Computed values

Q: What does optB88-vdW//rev-vdW-DF2 give for CH$_3$C(C)O* → CH$_3$CC* + O* on Cu(111) (remark: not checked against measurements)?
A: The energy of reaction with all species adsorbed separately is 0.25 eV.

Q: What does optB88-vdW//rev-vdW-DF2 give for NH$_2$N* → NHN* + H* on Ru(10$\bar{1}$1) (remark: not checked against measurements)?
A: The energy of reaction with all species adsorbed separately is -0.67 eV.